Calculations on an O atom (bonded to 2 Ga and 1 Zn; 2.58 Å from the defect) at an O vacancy (charge +2; the missing O was bonded to 2 In, 1 Ga and 1 Zn; nearest metals In at 2.3 Å, Zn at 2.5 Å, In at 3.0 Å, Ga at 3.3 Å and Ga at 3.4 Å) in amorphous InGaZnO4 (cooled at 270 K/ps) with r2SCAN (remark: not checked against measurements; a learned potential made the glass; includes a lasting rearrangement of the glass; without the cell's charged background, about 0.2 eV higher per unit of positive charge; with the core hole its sign may differ) yield an initial-state ΔBE(O 1s) vs. the O mean in the defect-free film of 0.21 eV and an O 1s binding energy shift without final-state effects, relative to the same atom in the absence of the defect of 0.15 eV.